Calculated properties

| crystal | space group | case | theory | DOS within ~0.2 eV of E_F [states/eV per atom] | Fermi-surface average of v_F [10⁵ m/s] |
|---|---|---|---|---|---|
| PbSiC2 | Pmm2, orthorhombic | at 1.5 gigapascals | rev-vdW-DF2 | 0.310 | 8.039 |